Simulation summary

rev-vdW-DF2 predicts that the band of the O-H stretch of weakly hydrogen-bonded OH bonded to Si (the higher in wavenumber of 2 such; 2 modes per cell) at the reacting site before the step O-H* + SiMe3(OEt) → O-SiMe2(OEt)* + CH4 on α-cristobalite SiO2(101) with 4.9 single silanols per nm² (1.6 nm² cell) (remark: such values missed their lab check in r2SCAN+rVV10) has a harmonic vibrational frequency (intensity-weighted average) of 3623 1/cm.